{"compound": "lead monoselenide", "space_group": "P63mc, hexagonal", "method": "r2SCAN+rVV10", "density of states at the Fermi energy including spin-orbit interaction [per eV per atom]": 0.009}